Computed values

PBEsol ΔSCF on r2SCAN+rVV10 geometries run on bare RuAl(110) surface, surface Ru atom (bonded to H, 6 Al and 4 Ru, and to Si of the adsorbate; 0.2 Å above the adsorbate-free surface's top heavy atom) beside intact adsorbed SiH3, 1.00 nm⁻² coverage (remark: its lab check passed, but had no case like this; partly dissociated, with a bond stretched by over 18%; at best metastable, as a reacted form is lower) finished: Ru 3d5/2 binding energy shift relative to the substrate peak = 0.27 eV